Calculated properties

| Crystal | Symmetry | System | Functional | Result |
|---|---|---|---|---|
| ceria (CeO2) | Fm-3m | +2% biaxial strain in the (001) plane | SevenNet-0 (machine-learned potential) | E_strain 11.30 meV per atom; avg. in-plane stress (+ = tension) 6.635 GPa |
| HfNiGe | F-43m, cubic | (001) biaxial strain, ε = -1.2% | GGA-PBEsol | density ρ 10.80 g/cm3; average nearest-neighbor distance ⟨dNN⟩ 2.492 Å; shortest Ni–X distance (X in the first shell) 2.492 Å; longest center-to-vertex distance in the Ni coordination polyhedron 2.492 Å; strain component in the direction normal to (001) 0.922 % |